Computed values

Crystal; Space group; Case; Method; Remark; Result
rhombohedral thorium(IV) nitride; No. 166; neutral nitrogen self-interstitial (N_i), supercell of 28 atoms, under nitrogen-rich conditions; r²SCAN+rVV10; doubtful: it includes the strain energy of another functional's geometry; formation energy E_f 2.0 eV
orthorhombic Ca6 Sn1 Zn5; No. 71; -; PET-OMat-S (machine-learned potential); -; cell volume per atom 26 Å3/atom